Simulation summary

| Formula | Case | Functional | Remark | Electron affinity (EA) [eV] |
|---|---|---|---|---|
| As1 Sb1 Se1 Te2 | isolated sheet | DFT-HSE06 | - | 4.25 |
| Ge1 Sb2 Se1 Te3 | isolated sheet, uniaxially strained by -1% along a shortest lattice vector | DFT-PBEsol | doubtful | 5.19 |
| Mo2S3Se | sheet, -0.75% uniaxial strain along a shortest lattice vector | HSE06@PBE | doubtful | 3.52 |
| ZnSnI4 | sheet | DFT-HSE06 | - | 3.70 |
| W2MoS3Se3 | sheet | HSE06@PBE | doubtful | 3.14 |
| Fe1 Mn1 P2 Se6 | isolated sheet | DFT (LDA) | - | 4.68 |
| In5GaTe6 | sheet | DFT-r2SCAN | - | 3.84 |
| WMoS4 | sheet, +4% biaxial strain in its plane | optB88-vdW | - | 5.01 |
| Cu2MoS4 | sheet | DFT-PBEsol | - | 4.48 |
| As1 P1 Si2 | isolated sheet, under an in-plane biaxial strain of -2% | AM05 | - | 3.54 |
| tungsten chromium oxide WCrO6 | isolated sheet, under an in-plane biaxial strain of +2% | DFT-PBE | doubtful | 8.19 |
| zinc tin bromide ZnSnBr6 | isolated sheet | DFT-PBEsol | - | 5.00 |
| MnCl2 | sheet, on the lattice of CoCl2 | DFT-PBEsol | - | 4.84 |
| Ge1 Se4 Sn1 | isolated sheet, under an in-plane biaxial strain of +2.4% | DFT-PBEsol | - | 5.63 |
| Bi2 Se1 Te2 | isolated sheet | PBEsol+SOC | doubtful | 5.38 |
| S1 Se1 W1 | isolated sheet, under an in-plane biaxial strain of -2.4% | WC | doubtful | 4.05 |
| Ge2 S5 Sb1 Sc1 | isolated sheet | DFT-PBEsol | doubtful | 5.59 |
| In2 S1 Se1 | isolated sheet | DFT-PBE | doubtful | 4.53 |
| Mo1 S2 Se6 W3 | isolated sheet | PW91 | doubtful | 3.89 |
| AlBAs2 | sheet | HSE06@PBE | - | 3.23 |
| molybdenum ditelluride (MoTe2) | isolated sheet, +1.6% in-plane uniaxial strain perpendicular to the shortest lattice vector | DFT-PBEsol | - | 3.81 |
| bismuth chloride (BiCl3) | isolated sheet, -0.8% in-plane uniaxial strain perpendicular to the shortest lattice vector | r2SCAN+SOC | - | 5.04 |
| indium gallium selenide InGaSe2 | isolated sheet | HSE06@PBE | doubtful | 3.84 |
| manganese bismuth telluride MnBi2Te4 | isolated sheet | DFT-PBE | - | 4.05 |
| tungsten molybdenum telluride WMoTe4 | isolated sheet, under an in-plane biaxial strain of +1.2% | PBE+rVV10L | - | 3.78 |
| Ge2 S1 Se1 | isolated sheet | HSE06@PBE | - | 3.14 |
| GaSe | sheet, +1.5% uniaxial strain in its plane, at right angles to a shortest lattice vector | r2SCAN+D3(BJ)-ATM | - | 3.62 |
| indium monosulfide (InS) | isolated sheet | PBEsol+D3 | - | 4.39 |
| Bi3 S6 Sb1 | isolated sheet | DFT-PBEsol | doubtful | 5.35 |
| Bi2 Ge1 Se2 Te2 | isolated sheet | DFT-HSE06 | doubtful: the step to a band edge, which was taken from another method's bands, may not hold here | 4.82 |
| Pt1 S4 Se2 Sn2 | isolated sheet, under an in-plane biaxial strain of +1.6% | DFT-PBEsol | - | 4.82 |
| Ga2 S1 Se1 | isolated sheet | PBE+D3(BJ) | doubtful | 3.64 |